Calculated properties

gaseous SiMe3(OH), name: hydroxytrimethylsilane / binary-encounter-Bethe (BEB) theory on G0W0 levels//ωB97X-D3(BJ) (remark: not checked against measurements) / electron-impact total ionization cross section (TICS) at 12 eV 0.252 Å² / electron-impact total ionization cross section (TICS) at 15 eV 1.48 Å² / electron-impact total ionization cross section (TICS) at 20 eV 4.95 Å² / electron-impact total ionization cross section (TICS) at 30 eV 9.91 Å² / electron-impact total ionization cross section (TICS) at 50 eV 13.9 Å² / electron-impact total ionization cross section (TICS) at 70 eV 14.7 Å²
gaseous CoCl2(OH2), name: aquadichlorocobalt / binary-encounter-Bethe (BEB) theory on Hartree-Fock orbitals with an ωB97M-V threshold (remark: not checked against measurements) / electron-impact total ionization cross section (TICS) at 12 eV 0.135 Å² / electron-impact total ionization cross section (TICS) at 15 eV 1.68 Å²
gaseous CoF(OH), name: fluoro(hydroxo)cobalt / binary-encounter-Bethe (BEB) theory on Hartree-Fock orbitals with an ωB97M-V threshold (remark: not checked against measurements; its ionization threshold is unsure) / electron-impact total ionization cross section (TICS) at 12 eV 0.0301 Å² / electron-impact total ionization cross section (TICS) at 15 eV 0.279 Å² / electron-impact total ionization cross section (TICS) at 20 eV 1.17 Å²
gaseous FeH(CO)3, name: tricarbonylhydridoiron / binary-encounter-Bethe (BEB) theory on Hartree-Fock orbitals with an ωB97M-V threshold (remark: not checked against measurements) / electron-impact total ionization cross section (TICS) at 12 eV 0.514 Å² / electron-impact total ionization cross section (TICS) at 15 eV 1.14 Å² / electron-impact total ionization cross section (TICS) at 20 eV 2.60 Å²
gaseous n-C4H10, name: butane / binary-encounter-Bethe (BEB) theory on Hartree-Fock orbitals with an ωB97M-V threshold (remark: not checked against measurements) / electron-impact total ionization cross section (TICS) at 12 eV 0.0611 Å² / electron-impact total ionization cross section (TICS) at 15 eV 0.899 Å²
gaseous GaBr3(CO), name: tribromo(carbonyl)gallium / binary-encounter-Bethe (BEB) theory on G0W0 levels//ωB97X-D3(BJ) (remark: not checked against measurements) / electron-impact total ionization cross section (TICS) at 12 eV 0.795 Å² / electron-impact total ionization cross section (TICS) at 15 eV 3.64 Å² / electron-impact total ionization cross section (TICS) at 20 eV 7.88 Å² / electron-impact total ionization cross section (TICS) at 30 eV 13.3 Å² / electron-impact total ionization cross section (TICS) at 50 eV 17.3 Å² / electron-impact total ionization cross section (TICS) at 70 eV 17.8 Å²
gaseous GeBr4, name: germanium tetrabromide / binary-encounter-Bethe (BEB) theory on G0W0 levels//ωB97X-D3(BJ) (remark: not checked against measurements) / electron-impact total ionization cross section (TICS) at 12 eV 0.631 Å² / electron-impact total ionization cross section (TICS) at 15 eV 3.99 Å² / electron-impact total ionization cross section (TICS) at 20 eV 9.20 Å² / electron-impact total ionization cross section (TICS) at 30 eV 15.4 Å² / electron-impact total ionization cross section (TICS) at 50 eV 19.4 Å² / electron-impact total ionization cross section (TICS) at 70 eV 19.6 Å²
gaseous TiCl3(NCO), name: trichloro(isocyanato)titanium / binary-encounter-Bethe (BEB) theory on G0W0 levels//ωB97X-D3(BJ) (remark: not checked against measurements) / electron-impact total ionization cross section (TICS) at 12 eV 0.0659 Å² / electron-impact total ionization cross section (TICS) at 15 eV 1.88 Å² / electron-impact total ionization cross section (TICS) at 20 eV 5.92 Å² / electron-impact total ionization cross section (TICS) at 30 eV 11.6 Å² / electron-impact total ionization cross section (TICS) at 50 eV 16.3 Å² / electron-impact total ionization cross section (TICS) at 70 eV 17.5 Å²
gaseous SiH(OEt)3, name: triethoxysilane / binary-encounter-Bethe (BEB) theory on Hartree-Fock orbitals with an ωB97M-V threshold (remark: not checked against measurements) / electron-impact total ionization cross section (TICS) at 12 eV 0.152 Å² / electron-impact total ionization cross section (TICS) at 15 eV 1.47 Å²
gaseous SiHCl2Br, name: bromodichlorosilane / binary-encounter-Bethe (BEB) theory on G0W0 levels//ωB97X-D3(BJ) (remark: not checked against measurements) / electron-impact total ionization cross section (TICS) at 12 eV 0.140 Å² / electron-impact total ionization cross section (TICS) at 15 eV 1.84 Å² / electron-impact total ionization cross section (TICS) at 20 eV 5.44 Å² / electron-impact total ionization cross section (TICS) at 30 eV 10.1 Å² / electron-impact total ionization cross section (TICS) at 50 eV 13.5 Å² / electron-impact total ionization cross section (TICS) at 70 eV 13.9 Å²
gaseous SiMe3(CF3), name: trimethyl(trifluoromethyl)silane / binary-encounter-Bethe (BEB) theory on G0W0 levels//ωB97X-D3(BJ) (remark: not checked against measurements) / electron-impact total ionization cross section (TICS) at 12 eV 0.0915 Å² / electron-impact total ionization cross section (TICS) at 15 eV 1.01 Å² / electron-impact total ionization cross section (TICS) at 20 eV 4.37 Å² / electron-impact total ionization cross section (TICS) at 30 eV 10.0 Å² / electron-impact total ionization cross section (TICS) at 50 eV 15.2 Å² / electron-impact total ionization cross section (TICS) at 70 eV 16.7 Å²
gaseous GeMeBr3, name: tribromo(methyl)germane / binary-encounter-Bethe (BEB) theory on G0W0 levels//ωB97X-D3(BJ) (remark: not checked against measurements) / electron-impact total ionization cross section (TICS) at 12 eV 0.822 Å² / electron-impact total ionization cross section (TICS) at 15 eV 3.79 Å² / electron-impact total ionization cross section (TICS) at 20 eV 8.67 Å² / electron-impact total ionization cross section (TICS) at 30 eV 14.7 Å² / electron-impact total ionization cross section (TICS) at 50 eV 18.7 Å² / electron-impact total ionization cross section (TICS) at 70 eV 18.9 Å²
gaseous SiF3(OtBu), name: (tert-butoxy)trifluorosilane / binary-encounter-Bethe (BEB) theory on G0W0 levels//ωB97X-D3(BJ) (remark: not checked against measurements) / electron-impact total ionization cross section (TICS) at 12 eV 0.0303 Å² / electron-impact total ionization cross section (TICS) at 15 eV 0.776 Å² / electron-impact total ionization cross section (TICS) at 20 eV 3.90 Å² / electron-impact total ionization cross section (TICS) at 30 eV 9.74 Å² / electron-impact total ionization cross section (TICS) at 50 eV 15.4 Å² / electron-impact total ionization cross section (TICS) at 70 eV 17.2 Å²
gaseous GaBr3(SMe2), name: tribromo(dimethyl sulfide)gallium / binary-encounter-Bethe (BEB) theory on G0W0 levels//ωB97X-D3(BJ) (remark: not checked against measurements) / electron-impact total ionization cross section (TICS) at 12 eV 1.56 Å² / electron-impact total ionization cross section (TICS) at 15 eV 5.36 Å² / electron-impact total ionization cross section (TICS) at 20 eV 11.5 Å² / electron-impact total ionization cross section (TICS) at 30 eV 19.3 Å² / electron-impact total ionization cross section (TICS) at 50 eV 24.8 Å² / electron-impact total ionization cross section (TICS) at 70 eV 25.3 Å²
gaseous P(O)H, name: hydridooxophosphorus / binary-encounter-Bethe (BEB) theory on G0W0 levels//ωB97X-D3(BJ) (remark: not checked against measurements) / electron-impact total ionization cross section (TICS) at 12 eV 0.173 Å² / electron-impact total ionization cross section (TICS) at 15 eV 0.631 Å² / electron-impact total ionization cross section (TICS) at 20 eV 1.75 Å² / electron-impact total ionization cross section (TICS) at 30 eV 3.43 Å² / electron-impact total ionization cross section (TICS) at 50 eV 4.82 Å² / electron-impact total ionization cross section (TICS) at 70 eV 5.16 Å²
gaseous AsO2I, name: iododioxoarsenic / binary-encounter-Bethe (BEB) theory on G0W0 levels//ωB97X-D3(BJ) (remark: not checked against measurements) / electron-impact total ionization cross section (TICS) at 12 eV 0.199 Å² / electron-impact total ionization cross section (TICS) at 15 eV 1.58 Å² / electron-impact total ionization cross section (TICS) at 20 eV 4.10 Å² / electron-impact total ionization cross section (TICS) at 30 eV 7.50 Å² / electron-impact total ionization cross section (TICS) at 50 eV 10.3 Å² / electron-impact total ionization cross section (TICS) at 70 eV 10.9 Å²
gaseous AlCl2(OiPr), name: dichloro(isopropoxo)aluminium / binary-encounter-Bethe (BEB) theory on G0W0 levels//ωB97X-D3(BJ) (remark: not checked against measurements) / electron-impact total ionization cross section (TICS) at 12 eV 0.141 Å² / electron-impact total ionization cross section (TICS) at 15 eV 2.00 Å² / electron-impact total ionization cross section (TICS) at 20 eV 6.55 Å² / electron-impact total ionization cross section (TICS) at 30 eV 13.0 Å² / electron-impact total ionization cross section (TICS) at 50 eV 18.2 Å² / electron-impact total ionization cross section (TICS) at 70 eV 19.3 Å²
gaseous AlMe2(O2CH), name: (formato)dimethylaluminium / binary-encounter-Bethe (BEB) theory on G0W0 levels//ωB97X-D3(BJ) (remark: not checked against measurements) / electron-impact total ionization cross section (TICS) at 12 eV 0.281 Å² / electron-impact total ionization cross section (TICS) at 15 eV 1.55 Å² / electron-impact total ionization cross section (TICS) at 20 eV 4.65 Å² / electron-impact total ionization cross section (TICS) at 30 eV 9.30 Å² / electron-impact total ionization cross section (TICS) at 50 eV 13.2 Å² / electron-impact total ionization cross section (TICS) at 70 eV 14.1 Å²
gaseous ZrCl3(NSi2H6), name: trichloro(disilylamido)zirconium / binary-encounter-Bethe (BEB) theory on G0W0 levels//ωB97X-D3(BJ) (remark: not checked against measurements) / electron-impact total ionization cross section (TICS) at 12 eV 0.224 Å² / electron-impact total ionization cross section (TICS) at 15 eV 3.43 Å² / electron-impact total ionization cross section (TICS) at 20 eV 9.73 Å² / electron-impact total ionization cross section (TICS) at 30 eV 17.9 Å² / electron-impact total ionization cross section (TICS) at 50 eV 23.8 Å² / electron-impact total ionization cross section (TICS) at 70 eV 24.7 Å²
gaseous Si(vinyl)F3, name: trifluoro(vinyl)silane / binary-encounter-Bethe (BEB) theory on G0W0 levels//ωB97X-D3(BJ) (remark: not checked against measurements) / electron-impact total ionization cross section (TICS) at 12 eV 0.0537 Å² / electron-impact total ionization cross section (TICS) at 15 eV 0.492 Å² / electron-impact total ionization cross section (TICS) at 20 eV 2.06 Å² / electron-impact total ionization cross section (TICS) at 30 eV 5.41 Å² / electron-impact total ionization cross section (TICS) at 50 eV 8.72 Å² / electron-impact total ionization cross section (TICS) at 70 eV 9.89 Å²
gaseous (SiH3)2O, name: disiloxane / binary-encounter-Bethe (BEB) theory on G0W0 levels//ωB97X-D3(BJ) (remark: not checked against measurements) / electron-impact total ionization cross section (TICS) at 12 eV 0.0472 Å² / electron-impact total ionization cross section (TICS) at 15 eV 1.04 Å² / electron-impact total ionization cross section (TICS) at 20 eV 3.49 Å² / electron-impact total ionization cross section (TICS) at 30 eV 6.95 Å² / electron-impact total ionization cross section (TICS) at 50 eV 9.47 Å² / electron-impact total ionization cross section (TICS) at 70 eV 9.88 Å²
gaseous SiH3Cl, name: chlorosilane / binary-encounter-Bethe (BEB) theory on G0W0 levels//ωB97X-D3(BJ) (remark: not checked against measurements) / electron-impact total ionization cross section (TICS) at 12 eV 0.0214 Å² / electron-impact total ionization cross section (TICS) at 15 eV 0.920 Å² / electron-impact total ionization cross section (TICS) at 20 eV 2.97 Å² / electron-impact total ionization cross section (TICS) at 30 eV 5.71 Å² / electron-impact total ionization cross section (TICS) at 50 eV 7.60 Å² / electron-impact total ionization cross section (TICS) at 70 eV 7.79 Å²